Simulation summary

K2BaO2 [P-3m1], (0001) surface by r2SCAN+rVV10 => ionization potential (semilocal DFT) 1.45 eV, semilocal electron affinity χ = E_vac − EC -1.31 eV
Sr2Cu2MgTiS6 [P21/c], (10-1) surface, against: TiO2 by r2SCAN+rVV10 => ionization potential (semilocal DFT) 4.12 eV, semilocal electron affinity χ = E_vac − EC 3.73 eV
VSbO2F6 [#38], (010)-oriented surface by r2SCAN+rVV10 => ionization potential (semilocal DFT) 10.26 eV, semilocal electron affinity χ = E_vac − EC 6.71 eV
Mg2Ba8Li6NF23 [#139], (101)-oriented surface by r²SCAN (remark: about 1.0 eV more on a face of like energy) => ionization potential (semilocal DFT) 2.69 eV, semilocal electron affinity χ = E_vac − EC -0.19 eV
Ag3LiCs4Te2S2 [#3], (001)-oriented surface by r2SCAN+rVV10 => ionization potential (semilocal DFT) 1.69 eV, semilocal electron affinity χ = E_vac − EC 0.12 eV
MoTe3O12 [#4], (001)-oriented surface by r2SCAN+rVV10 => ionization potential (semilocal DFT) 9.66 eV, semilocal electron affinity χ = E_vac − EC 7.43 eV
Ba2Na2O3 [#166], (0001)-oriented surface by r2SCAN+rVV10 (remark: about 0.6 eV more on a face of like energy) => ionization potential (semilocal DFT) 2.77 eV, semilocal electron affinity χ = E_vac − EC -0.38 eV
V5Nb3O20 [#75], (100)-oriented surface by r2SCAN+rVV10 (remark: from the mean of two faces 0.4 eV apart; a learned potential puts a cut that couldn't be used 0.43 J/m² lower) => ionization potential (semilocal DFT) 8.34 eV, semilocal electron affinity χ = E_vac − EC 6.52 eV